crystal; symmetry; system; functional; remark; result
CoNi3Si8; Pm-3m, #221; Ag-for-Ni substitution, 1-in-6 replacement; rSCAN; doubtful: it includes the strain energy of another functional's geometry; substitutional energy 3.97 eV
SnHgSe2; Cm, #8; 2D sheet, thickness 1 layer; HSE06@PBE; -; calculated smallest direct gap 2.218 eV
HfTiSi2; P21/m; (010) surface, 3.7 Å film; PBE; -; DOS within ~0.2 eV of E_F 0.699 states/eV per atom
SrCa2F6; I4/mmm, #139; In-for-Ca substitution, 10% In doping; r2SCAN+D4; -; "cell spin magnetic moment 1 Bohr magnetons; highest spin magnetic moment among all atomic sites 0.287 Bohr magnetons"